Simulation summary

| Crystal | Symmetry | Theory | Result |
|---|---|---|---|
| Sr<sub>8</sub>Co<sub>4</sub>Fe<sub>4</sub>O<sub>23</sub> | Imm2 | r2SCAN+U | heat of formation -2.1 eV/atom |
| LaTiSn<sub>3</sub> | P6<sub>3</sub>/mmc | r2SCAN | heat of formation -0.6 eV/atom |
| Sc<sub>2</sub>TiAuN | P4/mmm | r2SCAN | DOS at E<sub>F</sub> 0.55 per eV per atom |
| Y<sub>2</sub>RuAu | P4/mmm | r2SCAN | G-modulus 39.3 GPa; Young's modulus (Y) 105 GPa; negative ratio of transverse to axial strain 0.33; calculated density 9.28 g/cc; bulk modulus under hydrostatic loading 104 GPa; universal elastic anisotropy index 0.26 |
| Sc2Fe3Co | P63/mmc | r2SCAN | DOS at E<sub>F</sub> 0.37 per eV per atom |
| CrPt2Au | P4/mmm | r2SCAN | Bader volume averaged over Cr sites 10.0 Å³; Bader volume averaged over Pt sites 17.5 Å³; Bader volume averaged over Au sites 16.8 Å³ |
| AlB2-type CaGa<sub>2</sub> | - | r2SCAN | CIELAB lightness 77; CIELAB red-green coordinate a* -1; CIE 1976 b* coordinate 21; chroma C* 21 |
| C<sub>4</sub>H<sub>10</sub>O<sub>6</sub>Zn | C2/c | r2SCAN+rVV10 shifted to the HSE06 gap | refractive index n (λ → ∞) 1.53; ε<sub>∞</sub> 2.34; 589 nm refractive index 1.54; optical anisotropy Δn in the long-wavelength limit 0.103; birefringence at 589 nm 0.108; ν<sub>d</sub> 66 |
| Sc2Ni3Rh3 | Pmmm | r2SCAN | ε′(633 nm) 3.5; imaginary part of the relative permittivity at 633 nm 22 |
| Cs<sub>4</sub>InCl<sub>5</sub> | I4 | r2SCAN+rVV10 | ab-plane effective electron mass 3.1 m_0; effective mass of electrons along the crystallographic c axis 0.38 m_0 |
| Ca<sub>2</sub>CoRh<sub>2</sub> | Immm | r2SCAN | plasma frequency 3.70 eV; root mean square (RMS) electron velocity on the Fermi surface 4.82 ×10⁵ m/s; figure of merit ρ<sub>0λ</sub> 18.7 ×10⁻¹⁶ Ω m²; minimum plasma frequency 1.42 eV; highest plasma frequency ω<sub>p</sub> in any direction 4.86 eV; ρ × λ (best axis) 11.3 ×10⁻¹⁶ Ω m² |
| FeIr<sub>2</sub> | Cmcm | r2SCAN | DOS at E<sub>F</sub> 0.86 per eV per atom |